r²SCAN predicts that Cr2 Ga3 O12 Y3 [Ia-3d] (remark: the magnetic order is undecided) has a net spin moment of 0.00 μB/atom. r2SCAN+rVV10 gives Nb1 O10 V1 W1 Zr1 [P2] a net spin moment of 0.00 μB/atom.